Calculated properties

compound, space group, method, result, observed
Cs2GeO2Se, P2_1/c, r2SCAN+rVV10, density 4.61 g/cm³; energy above competing phases 21 meV/atom; cohesive energy 3.99 eV/atom, -
As2Ge3Te6, R-3m, rev-vdW-DF2, density 6.25 g/cm³; energy above competing phases 9 meV/atom, "density 6.29 g/cm³ (trigonal, X-ray density)"
Ga8Pd16TaZr7, Fm-3m, r²SCAN, density 9.76 g/cm³; energy above competing phases 67 meV/atom; cohesive energy 4.95 eV/atom; states at Fermi level 0.64 per eV per atom, -
CoCu8Ho8Pb7, Fmm2, PBEsol, density 11.10 g/cm³; energy above competing phases 92 meV/atom; states at Fermi level 0.47 per eV per atom, -
In3Li3Ni2, R3m, r²SCAN, density 6.49 g/cm³; energy above competing phases 28 meV/atom; cohesive energy 2.92 eV/atom; states at Fermi level 0.40 per eV per atom, -
GaIn15S16Te8, Cm, HSEsol, density 4.50 g/cm³; energy above competing phases 23 meV/atom, -
Na3OsO4(OH)2, P21/m, r²SCAN, density 4.32 g/cm³; energy above competing phases -33 meV/atom; cohesive energy 4.22 eV/atom, -
GaIn7P8, F-43m, r2SCAN+rVV10, density 4.70 g/cm³; energy above competing phases 14 meV/atom; cohesive energy 3.48 eV/atom, -